First-principles data

Q: What does PBEsol give for a (11-20)-oriented surface of SnGe4S4Te in R3m, no. 160 (3.9 Å film)?
A: The valence band maximum below the vacuum level is 4.93 eV.

Q: What does r2SCAN+D3(BJ) give for a (11-20)-oriented surface of SrAlSiH in P3m1, no. 156 (8.4 Å film)?
A: The valence band maximum below the vacuum level is 4.15 eV.

Q: What does r2SCAN give for a (11-20)-oriented surface of CuAlF6 in R-3, no. 148 (7.3 Å film)?
A: The valence band maximum below the vacuum level is 10.33 eV.

Q: What does r2SCAN+rVV10 give for a neutral In vacancy (site 8 of 8) in a sheet of In4Se3S (32-atom cell) (remark: doubtful)?
A: The valence band maximum below the vacuum level is 5.96 eV.

Task: estimate the GAM result for a (10-10)-oriented surface of Ga3N2P in P31m, no. 157 (10.2 Å film).
Answer: valence band maximum below the vacuum level 5.61 eV

Task: estimate the HSE06 result for a (11-20)-oriented surface of RbLiSnCl6 in P312, no. 149 (9.7 Å film).
Answer: valence band maximum below the vacuum level 7.51 eV

Task: estimate the SG4 result for a (100)-oriented surface of Ba2Sr2P2O in I4/mmm, no. 139 (4.8 Å film).
Answer: valence band maximum below the vacuum level 2.18 eV

Task: estimate the LDA result for a (001)-oriented surface of BaCdS2 in Pnma, no. 62 (13.8 Å film).
Answer: valence band maximum below the vacuum level 5.78 eV

Q: What does HSE06 give for a (001)-oriented surface of HgPb2Br4 in C2/m, no. 12 (14.4 Å film)?
A: The valence band maximum below the vacuum level is 6.92 eV.

Q: What does SOGGA give for a (11-20)-oriented surface of KMg2Cd2As3 in R-3m, no. 166 (4.4 Å film)?
A: The valence band maximum below the vacuum level is 4.23 eV.

Task: estimate the HSE06 result for a (001)-oriented surface of K2SbBr5 in C2, no. 5 (15.7 Å film).
Answer: valence band maximum below the vacuum level 6.12 eV

Q: What does r2SCAN+rVV10 give for a (11-20)-oriented surface of InMnGaF6 in P312, no. 149 (5.4 Å film)?
A: The valence band maximum below the vacuum level is 5.83 eV.

Q: What does rVV10 give for a sheet of Hf2Zr2SnS10 in C2/m (1 layer)?
A: The valence band maximum below the vacuum level is 6.64 eV.

Task: estimate the LDA result for a (110)-oriented surface of LiTlSe2 in I-42d, no. 122 (4.2 Å film).
Answer: valence band maximum below the vacuum level 5.79 eV

Q: What does HSEsol give for the (11-20) surface of Ca4MgTe5 in R-3m (8.8 Å film)?
A: The valence band maximum below the vacuum level is 4.98 eV.

Q: What does r2SCAN+D3(BJ) give for a sheet of Cu2SnBr6?
A: The valence band maximum below the vacuum level is 5.98 eV.